Q: What does r2SCAN, from the optical spectrum give for Li2Cu3 [P-1, triclinic]?
A: The Drude plasma frequency is 5.84 eV.

Q: What does r2SCAN, from the optical spectrum give for Ta3Se [P4/nmm, tetragonal] (wavelength: 633, thickness: 10)?
A: The Drude plasma frequency is 3.94 eV.